Within SOGGA, Li2ZnSiS2Te2 (C2) is found to have a m_e* of 0.32 m0.
Within r²SCAN, Al2SiGeO6 (P31m) is found to have a m_e* of 0.47 m0.
A sheet of AgInP2Se6 (P-31c) (4 layers) was studied in HISS, where its m_e* equals 0.20 m0.
CsInVCl6 (#149) was studied in DFT-LDA (remark: not the ground state), where its m_e* equals 0.80 m0.
K4InBr5 (I4/m) was studied in r²SCAN, where its m_e* equals 0.52 m0.
Within GGA-PBEsol, CuIrS2 (#11) is found to have a m_e* of 0.36 m0.
Ga3Al2N2P3 (#8) was studied in r²SCAN, where its m_e* equals 0.36 m0.
Ga2AlInSe6 (Cm) was studied in rev-vdW-DF2, where its m_e* equals 0.12 m0.
Within optB88-vdW, HfSnPtSe6 (#146) is found to have a m_e* of 1.16 m0.
Sr2GeS4 (#70) was studied in LMBJ, where its m_e* equals 0.54 m0.
Within r2SCAN+D3(BJ), a two-dimensional (2D) nanosheet of zinc telluride (#166) (1-layer-thick film) is found to have a m_e* of 0.11 m0.
Within mTASK, Ca3SiS (Imma) (remark: doubtful) is found to have a m_e* of 0.71 m0.